Formula & Theory & Remark & Activation barrier from the separately adsorbed reactants [eV] \\
\hline
surface reaction Pt(CH2CHCH2)2* + H* ⟶ Pt(CH2CHCH2)* + CH3CHCH2* on the Pt(111) slab & RPBE//rev-vdW-DF2 & the saddle is only one stage's, and another may be higher; DFT didn't follow the whole path & 0.88 \\